Simulation summary

| compound | space group | functional | result |
|---|---|---|---|
| Suzuki-phase MnNa6Br8 | - | r2SCAN+U+rVV10 | Vzz at the Na nucleus 0.163 ×10²¹ V/m²; electric field gradient asymmetry η at the sodium nucleus 0.55; magnitude of e²qQ/h at the Na site 0.409 MHz; frequency of the uppermost Na NQR line 0.214 MHz; Vzz at the Mn nucleus 0.00 ×10²¹ V/m² |
| InB3O6 | C2 | r²SCAN | Vzz at the In nucleus -6.11 ×10²¹ V/m²; electric field gradient asymmetry η at the indium nucleus 0.56; magnitude of e²qQ/h at the In site 114 MHz; frequency of the uppermost In NQR line 18.5 MHz |
| PuPaLi2Cl8 | #2 | r2SCAN+U | Vzz at the Li nucleus 0.07 ×10²¹ V/m²; electric field gradient asymmetry η at the lithium nucleus 0.56; magnitude of e²qQ/h at the Li site 0.065 MHz; frequency of the uppermost Li NQR line 0.034 MHz |
| NiCo2Si2 | #51 | r²SCAN | Vzz at the Ni nucleus 2.56 ×10²¹ V/m²; electric field gradient asymmetry η at the nickel nucleus 0.48; magnitude of e²qQ/h at the Ni site 10.0 MHz; frequency of the uppermost Ni NQR line 5.20 MHz |